DFT results

BSe in R3m, sheet, 4L
functional: HSE06+D3
nearest-neighbor distance averaged over all atoms: 1.893 Å
thickness excluding van der Waals radii: 25.58 Å
mean interlayer spacing ⟨d⟩: 7.340 Å

Ru2PtNiAl4 in P4mm
functional: DFT (PBEsol)
incompressibility: 202 GPa

Cs5Br3I2 in C2/m, neutral F at an interstitial site, relative to the pure elements, supercell of 30 atoms
functional: SevenNet-0 (machine-learned potential)
remark: doubtful: it relaxed to a cell whose proportions differ from the given one's by over 8%
E_form: -2.7 eV

Fe2Pt2Ni5 in C2/m, (001) slab, 12.5 Å thick film
functional: r2SCAN meta-GGA
calculated bandgap: 0.0 eV

MnRh2Al in Fm-3m, (110) slab, 6.3 Å thick film
functional: DFT (PBEsol)
magnetic moment per atom: 1.0 μB/atom

YTaN2O in Pmc2_1
functional: r2SCAN+D3(BJ)
remark: doubtful: it includes the strain energy of another functional's geometry
ΔEf: -2.2 eV atom⁻¹

MnAlSi in P4/nmm
functional: MS-B86bl
remark: doubtful: it includes the strain energy of another functional's geometry
ΔEf: -0.3 eV atom⁻¹

TiMo2S3Se3 in Cm
functional: DFT-LDA
electronic density of states near the Fermi level (within about 0.4 eV): 0.388 states/eV per atom

Ni3GaTe2 in P6_3/mmc, sheet, 4L
functional: DFT-LDA
E_vac − EF: 4.4 eV

Ta4NbMo2 in Cmmm
functional: DFT (PBEsol)
polycrystalline longitudinal sound velocity: 4.554 km s⁻¹
shear sound speed (polycrystalline): 1.932 km s⁻¹
Debye temperature (elastic): 251.0 K

Lu5ScSe4S4 in P1
functional: DFT (PBEsol)
ΔEf: -1.9 eV atom⁻¹

MgHgS2 in Pmc2_1
functional: r2SCAN meta-GGA
calculated bandgap: 1.6 eV

HfRuPtSi2 in I-4m2, neutral Ru-on-Pt antisite defect, 45-atom host supercell
functional: HSE06 hybrid DFT
electronic density of states near the Fermi level (within about 0.4 eV): 0.299 states/eV per atom

NpOSe in P4/nmm, (100) slab, 3.8 Å thick film
functional: DFT (PBEsol)
nearest-neighbor distance averaged over all atoms: 2.423 Å
distance between the top and bottom atomic planes of the slab: 2.951 Å
shortest interatomic distance: 2.225 Å

Sr2NiO3Cl in P4/nmm
functional: HISS
magnetic moment per atom: 0.1 μB/atom

CaPtH4 in Immm
functional: PET-MAD-S 1.6 (machine-learned potential)
remark: without LO-TO splitting
highest Γ-point phonon frequency: 2129 cm^-1